DFT results

| Compound | Space group | System | Method | Remark | IP [eV] |
|---|---|---|---|---|---|
| germanium selenide (GeSe) | - | atomically thin sheet | HSE03 | - | 4.75 |
| SiSn | P-6m2 | (0001) surface, 7.0 Å film, hydrogen-capped | RPBE | - | 4.40 |
| MoWSeTe₃ | #11 | atomically thin sheet, 1-layer-thick film | rev-vdW-DF2 | doubtful | 4.94 |
| BiSbTe₃ | #10 | atomically thin sheet, 2 monolayers | HSE | - | 4.96 |